According to DFT-r2SCAN, Cu2ZnGeTe4 in I-4 has a volume of 27.2 Å³ per atom.
According to rVV10, a neutral indium vacancy defect (Vac_In) in InHS in P-1, triclinic (24-atom cell, from the pure elements) has a formation energy of 2.68 eV.
According to DFT-HSE06, a (010) film of Ca2AlSi (about 11 Å thick (on the ordered crystal's own axes), with Zr for the outermost Ca) has a density of states within about 0.2 eV of the Fermi level of 0.656 states/eV per atom.
According to DFT-HSE06, an YGe3(100) slab in Cmcm, orthorhombic (6.0 Å film) has a density of states within about 0.2 eV of the Fermi level of 0.442 states/eV per atom.